tetragonal HfV$_{2}$H$_{4}$ (#88)
functional: r²SCAN
net magnetic moment: 0.00 μB per atom

Tl2Pt2O7 (Fd-3m)
functional: r²SCAN
net magnetic moment: 0.00 μB per atom

cubic SrNbO$_{3}$
functional: r²SCAN
net magnetic moment: 0.00 μB per atom

tetragonal Ba$_{4}$SbAsO (#107)
functional: r²SCAN+rVV10
net magnetic moment: 0.00 μB per atom

Ru4Ir5 (I4/mmm)
functional: r²SCAN
net magnetic moment: 0.00 μB per atom

hexagonal Ti$_{2}$Fe$_{3}$Si (#194)
functional: r²SCAN
net magnetic moment: 0.67 μB per atom

CuB4O7 (Cmcm)
functional: r²SCAN+U
net magnetic moment: 0.00 μB per atom

TiSnF6 (Fm-3m)
functional: r²SCAN
net magnetic moment: 0.00 μB per atom

cubic TiS2 (Fd-3m)
functional: r²SCAN
net magnetic moment: 0.00 μB per atom

Sc2FeSi2 (C2/m)
functional: r²SCAN
net magnetic moment: 0.00 μB per atom

NdFe4B4 (P42/n)
functional: r²SCAN
remark: 4f moments left out
net magnetic moment: 0.00 μB per atom
experimental value: NdFe4B4 (phase not stated): saturation moment per atom 0.189 μB (4.2 K, magnetisation in 1.8 T)

CuScS2 (P3m1)
functional: r²SCAN+rVV10
net magnetic moment: 0.00 μB per atom

MgGaVO4 (Imma)
functional: r²SCAN+U
net magnetic moment: 0.00 μB per atom

tetragonal LaPd$_{2}$Sb$_{2}$ (#129)
functional: r²SCAN
net magnetic moment: 0.00 μB per atom

triclinic Gd$_{3}$CuO$_{6}$ (#2)
functional: r²SCAN+U+rVV10
remark: the magnetic order is undecided
net magnetic moment: 0.00 μB per atom

orthorhombic TiNbAs (#62)
functional: r²SCAN
net magnetic moment: 0.00 μB per atom